crystal  space group  system  method  remark  result  measured
Na3AuO  Pm-3m  +2% biaxial strain in the (001) plane  r2SCAN  -  E_strain 3.651 meV atom⁻¹; average in-plane stress (tensile positive) 1.501 GPa  -
hexagonal YCdGa  P6₃mc, no. 186  under an applied pressure of 4 GPa  PBEsol  -  atomic volume 20.6 Å3/atom  -
rhombohedral ZnGa₄As₄S  R3m, no. 160  -  AM05  -  theoretical VBM–CBM gap 0.56 eV  -
tetragonal CdMg₂Cu₂  I4/mmm, no. 139  -  MS1  doubtful  DOS within ~0.2 eV of E_F 0.314 states/eV per atom  -
AsTe2  C2/m  +1.5% shear strain between [001] and [010]  PBEsol+D3(BJ)  without LO-TO splitting  maximum zone-center phonon frequency (no LO-TO splitting) 195 cm-1  -
orthorhombic NiAl  Amm2, no. 38  -  HSE06  -  heat of formation -0.19 eV atom⁻¹  NiAl (Pm-3m): formation enthalpy = -118 kJ/mol
cubic MgHfPd₂  Fm3̄m, no. 225  -  PET-OMAD-S (machine-learned potential)  without LO-TO splitting  maximum zone-center phonon frequency (no LO-TO splitting) 265 cm-1  -
tetragonal Sc₂RuZn₂  I4/mmm, no. 139  -  optB88-vdW  doubtful: it includes the strain energy of another functional's geometry  heat of formation -0.47 eV atom⁻¹  -
monoclinic GeSi₃C₃Sn  Pm, no. 6  -  HSE06  -  atomic volume 13.9 Å3/atom  -
tetragonal MoRu₄Al₃  P4/mmm, no. 123  -  PBEsol+DMFT  -  theoretical VBM–CBM gap 0.00 eV  -
monoclinic Bi₂AsSe  C2/m, no. 12  -  HSE06  -  theoretical VBM–CBM gap 0.00 eV  -
LaCo2Ga2B  P4/mmm  -  PET-OMat-S (machine-learned potential)  -  heat of formation -0.44 eV atom⁻¹  -
trigonal LaInCN₂O₂  P3m1, no. 156  with the lattice vectors of LaYCN₂O₂  PBEsol  -  lowest zone-centre optic mode frequency (negative when imaginary) 78.23 cm-1; average high-frequency dielectric constant 4.944; zero-frequency electronic refractive index (directional average) 2.223; optical anisotropy Δn (n_e − n_o) 0.365  -
tetragonal Ti₃B₂  P4/mbm, no. 127  -  MS1  -  atomic volume 11.8 Å3/atom  -
tetragonal PdRh₂Pt  I4̄m2, no. 119  -  PBEsol  -  direction-averaged ρλ 4.745 10⁻¹⁶ Ω m²; resistivity–mean free path product in the basal plane 4.225 10⁻¹⁶ Ω m²; ρλ product along [001] 6.295 10⁻¹⁶ Ω m²; Poisson's ratio ν_H in the Hill approximation 0.312; longitudinal acoustic velocity (polycrystalline average) 5.349 km s⁻¹; polycrystalline transverse sound velocity 2.796 km s⁻¹  -
Ba2Lu2O5  P4/mmm  at 12 GPa  MACE-MPA-0 (machine-learned potential)  -  atomic volume 15.9 Å3/atom  -